DFT results

Calculations on Zr3Ti2Zn (P4/mmm) with r2SCAN meta-GGA yield a Zr–Zn nearest-neighbor distance of 2.92 Å and a Zr–Ti nearest-neighbor distance of 2.98 Å. With r2SCAN meta-GGA, we obtain for Sr2CaNbO6 (C2/m) a Nb–O nearest-neighbor distance of 1.99 Å, a Ca–O nearest-neighbor distance of 2.28 Å and a Sr–O nearest-neighbor distance of 2.49 Å. With r2SCAN+U, we obtain for CeIn3Br6 (P2_1/c) a Ce–Br nearest-neighbor distance of 2.92 Å and an In–Br nearest-neighbor distance of 3.16 Å. With r2SCAN meta-GGA, we obtain for Sc3P2Se (P-3m1) a Sc–P nearest-neighbor distance of 2.59 Å and a Sc–Se nearest-neighbor distance of 2.80 Å. Calculations on C36 TiCo2 with r2SCAN meta-GGA yield a shortest Co–Co distance of 2.33 Å and a Ti–Co nearest-neighbor distance of 2.75 Å. With r2SCAN+rVV10, we obtain for Ba2BiFeSe5 (Pnma) a Fe–Se nearest-neighbor distance of 2.32 Å, a Bi–Se nearest-neighbor distance of 2.68 Å and a Ba–Se nearest-neighbor distance of 3.37 Å. Calculations on La2YCBi (P4/mmm) with r2SCAN+rVV10 yield an Y–C nearest-neighbor distance of 2.45 Å, a La–C nearest-neighbor distance of 2.61 Å and a La–Bi nearest-neighbor distance of 3.58 Å. With r2SCAN meta-GGA, we obtain for ScPdAuIn (F-43m) a Pd–In nearest-neighbor distance of 2.87 Å, a Sc–Au nearest-neighbor distance of 2.87 Å and a Sc–Pd nearest-neighbor distance of 2.87 Å. With r2SCAN+U, we obtain for CaFe2O2(PO4)2 (Fddd) a P–O nearest-neighbor distance of 1.53 Å, a Fe–O nearest-neighbor distance of 1.87 Å and a Ca–O nearest-neighbor distance of 2.38 Å. Calculations on Y3Pd7P4 (C2/m) with r2SCAN meta-GGA yield a Pd–P nearest-neighbor distance of 2.43 Å and an Y–P nearest-neighbor distance of 2.93 Å. With r2SCAN meta-GGA, we obtain for Y4C2Te (Cmcm) an Y–C nearest-neighbor distance of 2.47 Å and an Y–Te nearest-neighbor distance of 3.04 Å. With r2SCAN meta-GGA, we obtain for aluminium oxide (Pbcn) an Al–O nearest-neighbor distance of 1.85 Å. With r2SCAN meta-GGA, we obtain for VIrAl2 (P4/mmm) an Ir–Al nearest-neighbor distance of 2.58 Å and a V–Al nearest-neighbor distance of 2.71 Å. With r2SCAN meta-GGA, we obtain for BeCN2 (I-42d) a C–N nearest-neighbor distance of 1.22 Å and a Be–N nearest-neighbor distance of 1.72 Å. With r2SCAN meta-GGA, we obtain for CaLaNi6Pt2B2 (P6/mmm) a Ni–B nearest-neighbor distance of 2.03 Å, a Ni–Pt nearest-neighbor distance of 2.61 Å, a La–Ni nearest-neighbor distance of 2.92 Å and a Ca–Pt nearest-neighbor distance of 2.97 Å. With r2SCAN meta-GGA, we obtain for Cs2La2Ti3O10 (Fmm2) a Ti–O nearest-neighbor distance of 1.75 Å, a La–O nearest-neighbor distance of 2.53 Å and a Cs–O nearest-neighbor distance of 2.87 Å. With r2SCAN meta-GGA, we obtain for SrLa5In4 (P4/mmm) a La–In nearest-neighbor distance of 3.35 Å and a shortest Sr–Sr distance of 3.93 Å. Calculations on Rb2KTcO4 (I-4) with r2SCAN meta-GGA yield a Tc–O nearest-neighbor distance of 1.81 Å, a K–O nearest-neighbor distance of 2.63 Å and a Rb–O nearest-neighbor distance of 2.79 Å. With r2SCAN meta-GGA, we obtain for LaCu2Si (P6_3/mmc) a Cu–Si nearest-neighbor distance of 2.43 Å and a La–Cu nearest-neighbor distance of 3.02 Å. With r2SCAN meta-GGA, we obtain for Y4CuAg3 (P4/mmm) an Y–Cu nearest-neighbor distance of 3.04 Å and an Y–Ag nearest-neighbor distance of 3.13 Å. With r2SCAN meta-GGA, we obtain for Ni2Cu (Cmcm) a shortest Ni–Ni distance of 2.45 Å and a Ni–Cu nearest-neighbor distance of 2.47 Å. With r2SCAN+U, we obtain for KNp6O18 (P1) a Np–O nearest-neighbor distance of 1.86 Å and a K–O nearest-neighbor distance of 2.80 Å. Calculations on Tl2PuSnTe4 (P2/m) with r2SCAN+rVV10 yield a Pu–Te nearest-neighbor distance of 3.10 Å, a Sn–Te nearest-neighbor distance of 3.12 Å and a Tl–Te nearest-neighbor distance of 3.38 Å. Calculations on Ta2RhAu (P4mm) with r2SCAN meta-GGA yield a Ta–Rh nearest-neighbor distance of 2.66 Å and a Ta–Au nearest-neighbor distance of 2.76 Å. Calculations on Y3Mg2 (P4/mmm) with r2SCAN meta-GGA yield an Y–Mg nearest-neighbor distance of 3.30 Å and a shortest Y–Y distance of 3.55 Å. With r2SCAN+U, we obtain for Mg2TiTa2O8 (C2/c) a Ta–O nearest-neighbor distance of 1.83 Å, a Mg–O nearest-neighbor distance of 1.98 Å and a Ti–O nearest-neighbor distance of 2.16 Å. With r2SCAN+rVV10, we obtain for SrAcAgTe3 (P2_1/m) an Ag–Te nearest-neighbor distance of 2.90 Å, an Ac–Te nearest-neighbor distance of 3.25 Å and a Sr–Te nearest-neighbor distance of 3.39 Å. With r2SCAN+rVV10, we obtain for cerium(IV) bromide (P2/c) a Ce–Br nearest-neighbor distance of 2.65 Å. With r2SCAN+rVV10, we obtain for Cs2NaHoI6 (I4/m) a Ho–I nearest-neighbor distance of 2.98 Å, a Na–I nearest-neighbor distance of 3.08 Å and a Cs–I nearest-neighbor distance of 3.89 Å. Calculations on Y7RuBr12 (R-3) with r2SCAN+rVV10 yield an Y–Ru nearest-neighbor distance of 2.65 Å and an Y–Br nearest-neighbor distance of 2.83 Å. Calculations on SrCaCuSi3 (Fmmm) with r2SCAN meta-GGA yield a Cu–Si nearest-neighbor distance of 2.28 Å, a Ca–Si nearest-neighbor distance of 3.23 Å and a Sr–Si nearest-neighbor distance of 3.26 Å. With r2SCAN+rVV10, we obtain for C6H9IS3 (P-1) a C–H nearest-neighbor distance of 1.09 Å, a shortest C–C distance of 1.38 Å, a C–S nearest-neighbor distance of 1.67 Å and a H–I nearest-neighbor distance of 2.87 Å.